Simulation summary

At the r²SCAN+rVV10 level, a surface O atom (bonded to Sn, and to Si of the adsorbate; accepting an H bond from O; level with the adsorbate-free surface's top heavy atom) beside the adsorbed product of the step O-H* + Si2Cl6 → O-Si(SiCl3)Cl2* + HCl (SiCl3 = trichlorosilyl) on hydroxylated rutile SnO2(110), with 4.7 terminal OH and 4.7 bridging OH per nm² (coverage 0.78 per nm²) (remark: the product may have lower forms) shows a bond length O-Sn of 2.03 Å, a bond length O-Si (to the adsorbate) of 1.60 Å and a hydrogen-bond length from H to its acceptor (accepted from O) of 2.05 Å.